Simulation summary

Compound, Method, Remark, Shortest distance to an Cu atom at the transition state of the lowest-barrier hop [Å], Elevation above the unadsorbed surface's outermost atom at the activated state of the easiest hop [Å], net Bader charge at the saddle point of the lowest-energy hopping path [e], Unsigned Hirshfeld spin moment of the adatom in the transition state for the easiest hop [μ_B]
a single Mo adatom on Cu(111) with Bi in a quarter of its top layer, r2SCAN+rVV10, functionals disagree on its spin; the added element's arrangement is assumed, 2.45, 1.21, 0.41, 3.78